Computed values

An interstitial C atom in wurtzite CdSe (chemical potentials referenced to the elemental phases) was studied in r²SCAN+rVV10 with HSE06 band edges (remark: a lower state may be missing; not checked against measurements), where its defect formation energy at mid-gap equals 5.08 eV and its defect charge state q (EF at midgap) equals 1 e.

Within r²SCAN+rVV10, the reaction O-H* + Hf(NMe2)4 → O-Hf(NMe2)3* + HNMe2 (Hf(NMe2)4 = tetrakis(dimethylamido)hafnium) at a full inhibitor layer of butylphosphonic acid (bound by BuPO3H2 + OH* → PC4H10O3* + H2O; 4.5 per nm²) on hydroxylated m-ZrO2(-111) with 4.5 × 10¹⁴ bridging OH/cm² (1.33 nm² periodic slab model) (remark: not checked against measurements; from a constrained structure, not a true saddle; the reference layer relaxed to a lower form) is found to have an ETS − E(separated reactants) of 10.19 eV, an energy barrier with respect to the adsorbed state of 10.96 eV and a ΔETS, inhibited minus uninhibited surface, each at its best site of 12.67 eV.

Within LAK on r²SCAN geometries, an O atom (bonded to 1 In, 1 Ga and 1 Zn; 3.80 Å from the defect) at an O vacancy (charge +2; the missing O was bonded to 1 In, 2 Ga and 1 Zn; nearest metals Ga at 2.3 Å, In at 2.4 Å, Ga at 2.5 Å, Ga at 2.8 Å and Zn at 2.9 Å) in amorphous InGaZnO4 (remark: such values missed their lab check; a learned potential made the glass; the sign means little, as η is near 1) is found to have a C_Q (e²qQ/h) of ¹⁷O of -4.14 MHz.

Tricarbonyl(trimethylenemethane)ruthenium adsorbed on a full inhibitor layer of butylphosphonic acid (bound by BuPO3H2 + OH* → PC4H10O3* + H2O; 3.3 per nm²), less one molecule per cell, on amorphous HfO2 with 6.7 OH per nm² (1.19 nm² cell) was studied in rev-vdW-DF2//r²SCAN+rVV10 (remark: not checked against measurements; one patch of a glass that a learned potential made), where its molecular adsorption energy, E(surface + molecule) − E(surface) − E(molecule) equals -0.76 eV.

The reaction OH* + aniline → NHPh* + H2O on methylated a-SiO2 (SiOCH model) with 2.8 Si-CH3 and 1.4 OH per nm² (1.45 nm² periodic slab model) was studied in r²SCAN+rVV10 (remark: one patch of a glass that a learned potential made; the slab may have a lower form), where its interatomic distance across the newly formed Si–N bond in the relaxed product equals 1.70 Å.

Within r²SCAN+rVV10, a top Al atom (originally bonded to 3 F and 3 O) carrying 2 NMe2 (the surface has 2 F fewer) on fluorine-passivated α-Al2O3(0001) with 10.2 fluorine atoms per nm² (restructured surface, 1.37 nm² supercell) (remark: the starting site has a lower form; the surface has many rebuilt forms, and lower ones may exist) is found to have an atomic charge of Al from Bader analysis of 2.56 e, a sum of the Bader charges of the ligands of -1.57 e, a displacement of the Al atom toward the vacuum of 0.05 Å, a bond length from the Al atom to its nearest bonded surface atom of 1.78 Å and a number of bonds still linking the Al atom to the surface of 4.

Within r2SCAN, the H-C pair (H_i–C_Si) in diamond cubic Si (charge +1, C3v symmetry, local vibrational mode: the 4th highest of 4) is found to have a fraction of the mode's kinetic energy localized on the defect's C atom of 0.46, a kinetic energy fraction of the mode localised on the largest contributor of the 3 Si neighbours at 1.99 Å from the defect C of 0.12, a 2nd highest kinetic energy distribution (KED) fraction among the 3 silicon atoms 1.99 Å from the defect's carbon of 0.11, a kinetic energy fraction of the mode localised on the 3rd largest contributor of the 3 Si neighbours at 1.99 Å from the defect C of 0.11, a fraction of the mode's kinetic energy localized on the defect's H atom of 0.04 and an angular deviation from ⟨111⟩ of the motion of the carbon atom in the defect of 1 degrees.

near-interface N vacancy in Si2N2O/Si(001) (at a depth of 3.2 Å in amorphous Si2N2O from interface 2, 3-fold coordinated by Si) was studied in r2SCAN (remark: one site in one model; a metastable level in HSE06; the same calculation in HSE06 missed its lab check), where its ε(0/-1) − E_VBM, Si equals 0.61 eV.

Sn(NMe2)4 adsorbed on bare Cu(111) (coverage 0.67 per nm², intact) was studied in rev-vdW-DF2 (remark: partly dissociated, with a bond stretched by over 18%; at best metastable, as a reacted form is lower in r2SCAN+rVV10), where its shortest N(adsorbate)-Cu(surface) bond length equals 2.03 Å.

Interstitial H diffusion in wurtzite GaN (space group P6_3mc) (path: the lowest for long-range travel within one plane, charge +1) was studied in HSE06 (remark: a rival form or path lies close; not checked against measurements), where its activation volume for migration (positive when the barrier increases with pressure) equals -4.5 Å³, its rate of change of the diffusion barrier with equibiaxial tensile strain in the (001) plane equals 92 meV/%, its min. dE_m/dε over orientations (uniaxial stress ∥ [100], tensile ε > 0) equals -5 meV/% and its highest change in migration barrier per unit tensile strain over all orientations, uniaxial stress along [100] equals 104 meV/%.

Within r²SCAN+rVV10//rev-vdW-DF2, solid Ga(C12H22N3)H2 (C12H22N3 has SMILES CN(C)Cc1ccc(CNC(C)(C)C)[n-]1) (molecular crystal, space group C2/c, Z = 4 in the primitive cell, hypothetical structure based on the Al analogue) (remark: the same calculation in rev-vdW-DF2 missed its lab check on differences between like compounds) is found to have a static energy of sublimation ΔE_sub, phonons and molecular vibrations excluded of 125.0 kJ mol⁻¹ and a sublimation enthalpy at 298 K, estimated as the static lattice energy magnitude minus 2RT of 120.0 kJ mol⁻¹.

Within LDA, zinc blende GaN with Ge on 6.25% of the cation sites and compensating vacancies on 2.08% of the cation sites (stress-free, one quasi-random Ga44Ge3N48 cell) (remark: not checked against measurements) is found to have an energy relative to the wurtzite-type (B4) structure of 15.1 meV per formula unit.

Within ωB97M(2)//PBE0-D3(BJ), the gas-phase reaction [TaMe5]2 → 2 TaMe5 (remark: not checked against measurements; the dimer is a loose pair) is found to have a dissociation enthalpy (T = 298 K) of 12.5 kJ mol⁻¹.

Within ωB97M-V//ωB97X-D3(BJ), gaseous AlCl(NMe2) (name: chloro(dimethylamido)aluminium) (remark: not checked against measurements) is found to have an IP_vert of 7.98 eV, an adiabatic IP of 6.98 eV, a vertical electron affinity of 1.35 eV, an adiabatic EA of 1.86 eV and a first VDE of the corresponding monoanion of 2.26 eV.

Within r²SCAN+rVV10, H2O2 adsorbed on fluorinated rutile TiO2(110), with 5.2 terminal F and 5.2 bridging F per nm² (coverage 0.87 per nm², intact) (remark: the surface is metastable, as it has a lower form) is found to have a shortest O(adsorbate)-Ti(surface) bond length of 2.32 Å, a closest H···F hydrogen-bonding contact, adsorbate O-H as donor of 1.70 Å, a largest change in d(O–O) from the free to the adsorbed molecule of -0.027 Å and a largest O-H bond length change, adsorbed minus free molecule of 0.019 Å.

h-BN-like layered hexagonal AlN (layers held flat) (in-plane lattice fixed to that of wurtzite (0001) at +1% biaxial strain) was studied in r²SCAN+rVV10, where its average AIM (Bader) charge of Al equals 2.53 e and its average AIM (Bader) charge of N equals -2.53 e.

polar o-Hf0.5Zr0.5O2 with 6.25% of the cations replaced by Al and 1.56% of the O sites left vacant as compensation (in-plane lattice fixed to the polar phase's (111) plane at -1% biaxial strain, most stable orientation of this phase, one Hf15Zr15Al2O63 special quasirandom structure) was studied in r²SCAN+rVV10, where its V/N_cation equals 32.89 Å³ and its average biaxial film stress σf (compressive negative) equals -3.4 GPa.

Within ωB97M-V//ωB97X-D3(BJ), the gas-phase reaction CH3CH2SH + Si(CH3)(OSiH3)3 → CH4 + Si(OSiH3)3(SCH2CH3) (second reactant: a molecular model of a methyl; surface modeled: a low-k organosilicate) (remark: not checked against measurements) is found to have a H(TS) − H(separated reactants) at 298 K on the singlet (S = 0) surface of 226.7 kJ mol⁻¹.

Within B2GP-PLYP-D3(BJ)//ωB97X-D3(BJ), the gas-phase dissociative electron attachment e⁻ + MoCl3(NMe2) → MoCl2(NMe2)⁻ + Cl (remark: not checked against measurements) is found to have an Eth (thermochemical, 0 K) of 2.31 eV.

the gas-phase reaction [AlH2(OiPr)]2 → 2 AlH2(OiPr) was studied in CCSD(T)//PBE0-D3(BJ) (remark: not checked against measurements), where its dissociation enthalpy (T = 298 K) equals 255.0 kJ mol⁻¹.

the reaction TiBr4(g) + 1/2 Si2Cl6(g) + 7/2 H2(g) → TiSi(s) + 4 HBr(g) + 3 HCl(g) was studied in ωB97M-V with measured sublimation enthalpies and rev-vdW-DF2's formation energy of the solid (remark: this method missed its lab check), where its ΔrH(298 K) equals 4.23 eV.

MoO(H2O)(NH) on β-Mo2N(001) with both Mo and N atoms in the terminating layer was studied in r²SCAN+rVV10//rev-vdW-DF2 (remark: the same calculation in rev-vdW-DF2 missed its lab check), where its formation energy referenced to solid Mo and gas-phase NH3, H2O and H2 equals -2.33 eV.

Mo3Al (space group Pm-3n) (0.2 at.% excess Mo) was studied in r²SCAN + transition-state theory with r²SCAN vibrations (remark: this method missed its lab check on diffusion in compounds; a lower path may exist), where its activation energy for net-transport (non-tracer) diffusion of whole formula units at 300 °C equals 5.93 eV, its log10[Df.u. (cm² s⁻¹)] for net mass transport of complete formula units, not tracer diffusion, at 100 °C equals -80.9, its log10[Df.u. (cm² s⁻¹)] for net mass transport of complete formula units, not tracer diffusion, at 300 °C equals -53.1, its log10[Df.u. (cm² s⁻¹)] for net mass transport of complete formula units, not tracer diffusion, at 400 °C equals -45.3, its Arrhenius prefactor of the formula-unit diffusivity for net mass transport, non-tracer equals 0.1 cm²/s and its activation volume describing the pressure dependence of the net-transport, non-tracer diffusivity of entire formula units equals 0.76 atomic volumes.

the complexation equilibrium [Cu(H2O)6]²⁺ + C3H6NO2⁻ ⇌ [Cu(C3H6NO2)(H2O)4]⁺ + 2 H2O in water (ligand, in any protonation state: β-alaninate) was studied in ωB97M-V/SMD//B3LYP-D4 with no outer waters (remark: this method missed its lab check; the method's mean absolute error on like measurements is 8.1 log units), where its common logarithm of the equilibrium binding constant at 25 °C equals 18.7 and its standard reaction free energy ΔG° at 25 °C equals -106.6 kJ mol⁻¹.

Within PBE0-D3(BJ)//ωB97X-D3(BJ), the gas-phase dissociative electron attachment e⁻ + EtNH2 → NHEt + H⁻ (parent molecule: ethylamine) (remark: not checked against measurements) is found to have an Eth (thermochemical, 0 K) of 3.46 eV.

An O atom (bonded to 3 In and 1 Ga at 2.00 to 2.26 Å) in amorphous In-Ga-Zn oxide (In:Ga:Zn = 2:1:1) (defect-free, quenched sample 6) was studied in r2SCAN (remark: such values missed their lab check; a learned potential made the glass), where its C_Q (e²qQ/h) of ¹⁷O equals -1.49 MHz and its electric field gradient asymmetry parameter equals 0.74.

a single interstitial Mo atom in a-AlN (in the +2 charge state, mean over the most stable site of each cell) was studied in r2SCAN (remark: a learned potential made the glass), where its q_Bader(Mo) equals 0.64 e and its total spin magnetic moment equals 0.7 μB.

Within r2SCAN, an O atom (bonded to 2 In and 2 Zn; 3.36 Å from the defect) at an O vacancy holding one H (charge -1; as H on metal; the missing O was bonded to 2 In and 2 Zn; nearest metals Zn at 2.0 Å, Zn at 2.1 Å, In at 2.1 Å, In at 2.3 Å and In at 3.7 Å) in amorphous mixed oxide of indium, gallium and zinc in the atomic proportions 5:1:6 (remark: not checked against measurements; a learned potential made the glass; metals trap two of the electrons, and in HSE06 such forms are almost never as stable as charge +1; includes a lasting rearrangement of the glass; without the cell's charged background, about 0.2 eV higher per unit of positive charge; with the core hole its sign may differ) is found to have an initial-state O 1s binding energy relative to the average for oxygen in the defect-free film of 0.22 eV and an initial-state O 1s core-level shift (CLS) from the same atom's binding energy in the pristine structure of 0.08 eV.

Within B2GP-PLYP-D3(BJ)//ωB97X-D3(BJ), the gas-phase dissociative ionization e⁻ + CoMe(CO) → Co(CO) + CH3⁺ + 2 e⁻ (remark: not checked against measurements) is found to have an Eth (thermochemical, 0 K) of 12.79 eV.

a single Mo adatom on Ru(0001) with Ag in a quarter of its top layer was studied in PBEsol (remark: the added element's arrangement is assumed), where its adatom–Ru bond length (shortest) at the lowest-barrier diffusion transition state equals 2.11 Å, its adatom z coordinate at the saddle point of the easiest hop, with the clean surface's topmost atom at z = 0 equals 1.45 Å, its Bader partial charge at the lowest-barrier hop's transition state equals 0.50 e and its unsigned Hirshfeld spin moment of the adatom in the transition state for the easiest hop equals 0.00 μB.

Within r²SCAN ΔSCF on r²SCAN+rVV10 geometries, an O atom (bonded to C; O-C 1.17 Å) of intact adsorbed CoCp(CO)2 on O-covered Ir(111) (0.25 ML, fcc sites, 2×2) (surface concentration Γ = 0.98 nm⁻²) (remark: not checked against measurements; partly dissociated, with a bond stretched by over 18%; at best metastable, as a reacted form is lower; a bond of the surface opens) is found to have a core-level O 1s binding-energy shift (relative to O bonded to C in gaseous CoCp(CO)2, after adding the adsorbate-free surface's work function) of -2.26 eV, an initial-state part of the O 1s shift (relative to O bonded to C in gaseous CoCp(CO)2, after adding the adsorbate-free surface's work function) of 0.37 eV and a final-state (screening) part of the O 1s shift (relative to O bonded to C in gaseous CoCp(CO)2, after adding the adsorbate-free surface's work function) of -2.63 eV.

Within ωB97M-V//ωB97X-D3(BJ), gaseous GaH2(SMe2) (name: (dimethyl sulfide)dihydridogallium) (remark: not checked against measurements) is found to have an adiabatic IP of 5.51 eV.